formula  symmetry  system  expt.  method  remark  result
ordered Sn0.5Ge0.25Si0.25  P3m1  In replacing Sn (next to 4 Ge), 1 out of 16  -  PBE+D3  -  density of states N(E) averaged over approximately EF ± 0.4 eV 0.141 states/eV per atom
AgIn  P-6m2  (11-20) surface, 6.3 Å film  -  DFT (PBEsol)  -  density of states N(E) averaged over approximately EF ± 0.2 eV 0.353 states/eV per atom
CoCu  P-6m2  -  -  DFT (PBE)  -  V/N 11.5 Å^3/atom
tungsten diselenide  -  Nb replacing W in a sheet, x_Nb = 11.1%  -  DFT (PBE)  doubtful: the moment doesn't fit the electron count, so bands are partly filled on this k-mesh  computed widest band gap in the vicinity of the Fermi level 1.666 eV; computed occupied-unoccupied gap 0.000 eV
ordered NbS1.25Te0.75  Cm  -  -  DFT (LDA)  -  density of states N(E) averaged over approximately EF ± 0.4 eV 0.698 states/eV per atom
tantala  C2/m  Sn replacing Ta, x_Sn = 12.5%  undoped Ta2O5 (phase not stated): band gap 3.9 eV  HSE06@PBE  doubtful  computed widest band gap in the vicinity of the Fermi level 2.968 eV
2H-MoSe2  P63/mmc  -  band gap 1.1 eV (layer-type)  PBE0  -  computed widest band gap in the vicinity of the Fermi level 2.123 eV; computed occupied-unoccupied gap 2.123 eV
InAlO3  C2/m  -  -  MACE-MPA-0 (machine-learned potential)  -  G_VRH 64.92 GPa; aggregate Young's modulus Y (VRH) 168.9 GPa; Hill-averaged Poisson ratio 0.301; longitudinal sound velocity vl (polycrystalline) 6.639 km s⁻¹; transverse sound velocity vt of the polycrystalline aggregate 3.542 km s⁻¹; Debye temperature derived from elastic moduli 512.0 K
BaCaPt3O8  R3m  -  -  DFT (PBE)  doubtful: it includes the strain energy of another functional's geometry  formation energy -1.26 eV per atom
ordered Si0.5Ge0.25Sn0.25 (11-20)  R3m  4.1 Å thick hydrogen-passivated film  -  revPBE  -  EA 2.81 eV
SiGe7  Amm2  -  -  DFT (PBE)  -  computed occupied-unoccupied gap 0.000 eV
Ni3Sn (100)  Pmmn  slab thickness = 10.5 Å  -  DFT (r2SCAN)  -  WF 4.80 eV
ordered SnGe2PbSe0.5S3.5  Cm  -  -  PET-OMat-S (machine-learned potential)  doubtful: it includes the strain energy of another functional's geometry  ΔE_mix vs. Pm SnPbGe2Se4 and Pm SnPbGe2S4 6.954 meV atom⁻¹
CdHgSeTe  R3m  -  -  Stillinger-Weber (force field)  -  V/N 30.9 Å^3/atom
CoFe (100)  C2/m  slab thickness = 16.9 Å  -  MACE-MPA-0 (machine-learned potential)  -  surface energy γ 2.61 J m⁻²
InGaAlSb3  Imm2  neutral interstitial Al, biaxial ε∥ = +2% on (100) ≡ {100}_tet, 30 atoms/cell, μi from the pure elements  -  DFT (PBEsol)  doubtful  defect formation energy 1.64 eV
ordered CdS0.4Se0.2Te0.4  Cm  Br replacing Te (site 2 of 2), 1 out of 6  -  r²SCAN+rVV10  doubtful: it includes the strain energy of another functional's geometry  substitution energy 0.00 eV
InGaAl2O6  R3  -  -  DFT (PBEsol)  -  electron effective mass m* 0.29 m_e
Zn3PbSn2P6  P-4m2  neutral interstitial P, relative to the pure elements, supercell of 24 atoms  -  PET-OMat-S (machine-learned potential)  -  defect formation energy 1.22 eV
TiCuAl2  P4/mmm  -  -  DFT (PBEsol)  -  cell length a 2.852 Å; c-axis lattice parameter 7.054 Å; theoretical density 4.786 g/cm³; average nearest-neighbor distance 2.625 Å; shortest interatomic distance d_min 2.567 Å
ZrSn2GeO8  I-4  neutral Sn-site vacancy (4-fold site), relative to the pure elements, supercell of 24 atoms  -  DFT (PBE)  -  defect formation energy 10.02 eV
CoAuZn2  P4/mmm  -  -  DFT (PBE)  -  formation energy -0.08 eV per atom
HgTe  -  (110) film, about 12 Å thick  -  HSE06@PBE  -  valence band maximum below the vacuum level 5.17 eV
C15 CaRh2  -  Pt replacing Rh, 1 out of 16  -  MACE-MPA-0 (machine-learned potential)  -  substitution energy -0.96 eV